When a Si-on-Zr substitution neighboring a vacancy on the O sublattice in baddeleyite (ZrO2) is calculated with r2SCAN (remark: some electrons of Si_Zr(-2) may be the host's own), the binding energy of the complex (Si(Zr)[2-] + V(O)[0] ⇌ (Si(Zr)-V(O))[2-], > 0 is attractive) is 0.92 eV. We ran r2SCAN on an In-on-Zn substitution neighboring a Li-on-Zn substitution in ZnO (remark: Li_Zn probably holds its hole too weakly here) and found that its binding energy of the complex (In(Zn)[+] + Li(Zn)[-] ⇌ (In(Zn)-Li(Zn))[0], > 0 is attractive) is 0.53 eV. When a Cl-on-C substitution neighboring a native C interstitial in 4H-SiC (space group No. 186) is calculated with HSE06 (remark: Cl_C–C_i(+1) has rearranged away from the named sites), the binding energy of the complex (Cl(C)[+] + C(i)[0] ⇌ (Cl(C)-C(i))[+], > 0 is attractive) is 4.23 eV. When a N-on-O substitution neighboring a Sr-on-La substitution in hexagonal La2O3 is calculated with HSE06 (remark: the host may rearrange around N_O–Sr_La(+2); the host may rearrange around N_O(+3); N_O(+3) may not be converged), the binding energy of the complex (N(O)[3+] + Sr(La)[-] ⇌ (N(O)-Sr(La))[2+], > 0 is attractive) is 0.73 eV.